Calculated properties

formula; case; theory; remark; result
bare W(110); "reaction [C2H5S]* + HfCl4 → Cl* + [C2H5S]HfCl3 at a full inhibitor layer of ethanethiol (bound by EtSH → C2H5S* + ½ H2; 6.1 per nm²), 1.48 nm² cell, gas at 10 Pa"; transition-state theory on r²SCAN+rVV10; "not checked against measurements; from a constrained structure, not a true saddle; the top may be a constrained point on the way into the layer; with estimated vibrations"; "log10 of the forward prefactor in s⁻¹ at 250 °C, with the adsorbed state as the initial state 11.3; common logarithm of the forward reaction rate coefficient (per second, from the adsorbed state) at 250 °C -4.8"
amorphous Si3N4 with surface densities of 4.3 NH2 and 4.3 NH per nm²; "reaction N-[C3H7Cl2Si]* + Ru(EtCp)2 → N-Ru(EtCp)* + [C3H7Cl2Si]EtCp (Ru(EtCp)2 = bis(ethylcyclopentadienyl)ruthenium) at a full inhibitor layer of trichloro(propyl)silane (bound by Si(nPr)Cl3 + H* → SiC3H7Cl2* + HCl; 2.6 per nm²), 1.16 nm² periodic slab, gas held at 10 Pa"; transition-state theory on r²SCAN+rVV10; "not checked against measurements; from a constrained structure, not a true saddle; its edge-sharing tetrahedra may be unusually reactive; one patch of a glass that a learned potential made; the slab has a lower form; with estimated vibrations"; "log10 of the forward prefactor in s⁻¹ at 250 °C, with the adsorbed state as the initial state 12.9; common logarithm of the forward reaction rate coefficient (per second, from the adsorbed state) at 250 °C -46.8"
a-HfO2 slab with 6.7 surface OH per nm²; reaction SiMe3(NEt2) → SiMe3* + NEt2* (SiMe3(NEt2) = (diethylamino)trimethylsilane), 1.19 nm² periodic slab, gas held at 10 Pa; transition-state theory on r²SCAN+rVV10; "this method missed its lab check on sticking probabilities; one patch of a glass that a learned potential made; with estimated vibrations"; "log10 of the forward prefactor in s⁻¹ at 250 °C, with the adsorbed state as the initial state 11.0; common logarithm of the forward reaction rate coefficient (per second, from the adsorbed state) at 250 °C -4.7"
amorphous SiO2 with 4.1 OH per nm²; "reaction O-[C3H9Si]* + WF6 → O-WF5* + [C3H9Si]F at a full inhibitor layer of (dimethylamino)trimethylsilane (bound by SiMe3(NMe2) + H* → SiC3H9* + C2H7N; 2.8 per nm²), less one molecule per cell,, 1.45 nm² cell, gas at 10 Pa"; transition-state theory on r²SCAN+rVV10; "not checked against measurements; one patch of a glass that a learned potential made; the slab has a lower form; with estimated vibrations"; "log10 of the forward prefactor in s⁻¹ at 400 °C, with the adsorbed state as the initial state 11.5; common logarithm of the forward reaction rate coefficient (per second, from the adsorbed state) at 400 °C -1.0"
Si(100)-(2×1):H with one H per dimer atom; "reaction Si-H* + Ru(EtCp)(dmpd) → Si-Ru(dmpd)* + EtCpH (with further changes of bonds; Ru(EtCp)(dmpd) = (2,4-dimethylpentadienyl)(ethylcyclopentadienyl)ruthenium), 1.18 nm² periodic slab, gas held at 10 Pa"; transition-state theory on r²SCAN+rVV10; "this method missed its lab check on sticking probabilities; a lower path may exist; crowded by its periodic images; the saddle covers only part of the step; with estimated vibrations"; "log10 of the forward prefactor in s⁻¹ at 250 °C, with the adsorbed state as the initial state 13.2; common logarithm of the forward reaction rate coefficient (per second, from the adsorbed state) at 250 °C -2.2"
bare (0001) face of ruthenium; reaction SiMe3Cl → SiC2H6* + CH3* + Cl* (SiMe3Cl = chlorotrimethylsilane), 1.01 nm² periodic slab, gas held at 10 Pa; transition-state theory on r²SCAN+rVV10; "this method missed its lab check on sticking probabilities; with estimated vibrations"; "log10 of the forward prefactor in s⁻¹ at 250 °C, with the adsorbed state as the initial state 12.1; common logarithm of the forward reaction rate coefficient (per second, from the adsorbed state) at 250 °C 6.3"
bare (0001) face of cobalt; "reaction [C5H14NSi]* + Hf(NMe2)4 → NMe2* + [C5H14NSi]Hf(NMe2)3* (Hf(NMe2)4 = tetrakis(dimethylamido)hafnium) at a full inhibitor layer of (dimethylamino)trimethylsilane (bound by SiMe3(NMe2) → SiC5H14N* + ½ H2; 2.0 per nm²), 1.47 nm² periodic slab, gas held at 10 Pa"; transition-state theory on r²SCAN+rVV10; "not checked against measurements; a structure isn't fully relaxed; from a constrained structure, not a true saddle; with estimated vibrations"; "log10 of the forward prefactor in s⁻¹ at 250 °C, with the adsorbed state as the initial state 9.9; common logarithm of the forward reaction rate coefficient (per second, from the adsorbed state) at 250 °C -12.8"
bare Mo(110); "reaction Mo(NtBu)2(NMe2)2 → Mo(NtBu)(NMe2)2* + NtBu* (Mo(NtBu)2(NMe2)2 = bis(tert-butylimido)bis(dimethylamido)molybdenum) at a full inhibitor layer of butylphosphonic acid (bound by BuPO3H2 → PC4H10O3* + ½ H2; 5.9 per nm²), less one molecule per cell,, 1.54 nm² cell, gas at 10 Pa"; transition-state theory on r²SCAN+rVV10; "not checked against measurements; a structure isn't fully relaxed; a surface atom is drawn up, over an unknown barrier; from a constrained structure, not a true saddle; its electronic state is in doubt; the reference layer relaxed to a lower form; with estimated vibrations"; "log10 of the forward prefactor in s⁻¹ at 250 °C, with the adsorbed state as the initial state 9.5; common logarithm of the forward reaction rate coefficient (per second, from the adsorbed state) at 250 °C -64.0"
bare TiN(100); "reaction [C2H5O]* + Ru(dmbd)(CO)3 → [C2H5O]Ru(dmbd)(CO)2* + CO (Ru(dmbd)(CO)3 = tricarbonyl(2,3-dimethylbutadiene)ruthenium) at a full inhibitor layer of ethanol (bound by EtOH → C2H5O* + ½ H2; 6.7 per nm²), 1.78 nm² cell, gas at 10 Pa"; transition-state theory on r²SCAN+rVV10; "not checked against measurements; from a constrained structure, not a true saddle; with estimated vibrations"; "log10 of the forward prefactor in s⁻¹ at 250 °C, with the adsorbed state as the initial state 11.1; common logarithm of the forward reaction rate coefficient (per second, from the adsorbed state) at 250 °C -39.5"
AlN(0001) fully covered by NH2 and NH3 in a 3:1 ratio, one per top Al site; reaction N-H* + MoOF4 → N-MoF4(OH)*, 1.00 nm² periodic slab, gas held at 10 Pa; transition-state theory on r²SCAN+rVV10; "this method missed its lab check on sticking probabilities; a lower path may exist; includes a surface proton's move; other bonds change too; the polar slab has an unscreened field; with estimated vibrations"; "log10 of the forward prefactor in s⁻¹ at 250 °C, with the adsorbed state as the initial state 14.6; common logarithm of the forward reaction rate coefficient (per second, from the adsorbed state) at 250 °C 6.6"
Cu2O(100) with 5.6 bridging OH/nm² (model of native copper oxide); "reaction Ru(tmm)(CO)3 → Ru(tmm)(CO)2* + CO (Ru(tmm)(CO)3 = tricarbonyl(trimethylenemethane)ruthenium) at a full inhibitor layer of acetylacetone (enol) (bound by Hacac + OH* → C5H7O2* + H2O; 2.8 per nm²), 1.43 nm² periodic slab, gas held at 10 Pa"; transition-state theory on r²SCAN+rVV10; "not checked against measurements; a higher saddle may lie on the way; from a constrained structure, not a true saddle; the constraint may raise the top; with estimated vibrations"; "log10 of the forward prefactor in s⁻¹ at 250 °C, with the adsorbed state as the initial state 12.4; common logarithm of the forward reaction rate coefficient (per second, from the adsorbed state) at 250 °C -15.5"
bare (111) face of copper; "reaction HfCp(NMe2)3 → Hf(C5H5)(NMe2)2* + NMe2* (HfCp(NMe2)3 = (cyclopentadienyl)tris(dimethylamido)hafnium) at a full inhibitor layer of 1-hexyne (bound by BuCCH → C6H9* + ½ H2; 6.1 per nm²), less one molecule per cell,, 1.48 nm² periodic slab, gas held at 10 Pa"; transition-state theory on r²SCAN+rVV10; "not checked against measurements; a surface atom is drawn up, over an unknown barrier; from a constrained structure, not a true saddle; with estimated vibrations"; "log10 of the forward prefactor in s⁻¹ at 250 °C, with the adsorbed state as the initial state 9.8; common logarithm of the forward reaction rate coefficient (per second, from the adsorbed state) at 250 °C -31.5"